DFT results

Calculations on Ni9AuSi2 (space group P4/mmm) with PBEsol+SOC yield a net moment of 0.10 μB per atom. Calculations on Sc$_{2}$IrCo (space group P4/mmm) with revTPSS yield a net moment of 0.09 μB per atom. With optB86b-vdW, we obtain for Fe$_{2}$CoMn$_{3}$ (space group P2/m) (-1% isotropic strain within the (010) plane) a net moment of 0.00 μB per atom. With PBEsol+SOC, we obtain for Fe$_{2}$Ru$_{9}$Cu (space group P4/mmm) a net moment of 0.07 μB per atom. With DFT-PBEsol, we obtain for MnFe$_{3}$Pd$_{3}$Ni (space group Pmm2) a net moment of 1.72 μB per atom. Calculations on Ta$_{4}$ReWMnFe (space group Pmm2) with hybrid DFT (HSE06) yield a net moment of 0.25 μB per atom. With DFT (r2SCAN), we obtain for CrPd$_{2}$Ag$_{6}$ (space group C2/m) a net moment of 0.47 μB per atom. Calculations on FeGaZn (space group Pmmm) with DFT-PBEsol yield a net moment of 0.33 μB per atom. Calculations on MnFe$_{4}$Ni$_{3}$ (space group C2) with DFT-PBEsol (remark: doubtful) yield a net moment of 0.85 μB per atom. With DFT (r2SCAN), we obtain for HfPdMn (space group I4mm) a net moment of 0.00 μB per atom. With hybrid DFT (HSE06), we obtain for Ir3Fe (space group Cmcm) (+2% biaxial strain in the (001) plane) a net moment of 0.00 μB per atom. With HSEsol, we obtain for CsUAuTe$_{3}$ (space group Cmcm) a net moment of 0.33 μB per atom.